Simulation summary

Crystal; Symmetry; Method; Result
V2Ta2C3; #12; r²SCAN; "minimum over directions of the r2SCAN phonon-limited resistivity ρ at 300 K 23.13 μΩ·cm; ρ_max/ρ_min over crystal directions in r2SCAN 1.43; phonon-limited resistivity at 77 K from the Ziman formula (r2SCAN) 2.57 μΩ·cm; r2SCAN relative temperature coefficient of the electron-phonon resistivity, d(ln ρ)/dT, at 300 K 0.438 % per K; r2SCAN Drude scattering time τ at 300 K 10.5 fs; intraband plasma energy at the r2SCAN level 4.24 eV"
Bi2Pd3; #72; r²SCAN; formation energy per atom -0.3 eV per atom
Li2Ni5Si; P4/mmm; r²SCAN; "modulus of elasticity in shear 52 GPa; Young's modulus (Y) 132 GPa"
GeAs2Te4; #166; r²SCAN; net spin moment 0.0 Bohr magnetons per atom